First-principles data

| Formula | Functional | Result |
|---|---|---|
| orthorhombic Ag3Sn(100)/monoclinic Cu2SiSe3(010) interface | r2SCAN+rVV10 | shortest distance across 2.46 Å; interface dipole -0.366 eV |
| Fm-3m YN(100) on P-4m2 AlGaAs2(001) [zincblende (100)] | r2SCAN+rVV10 with HSE06 band edges | valence offset (film less substrate) -1.15 eV; conduction offset (film less substrate) -1.83 eV |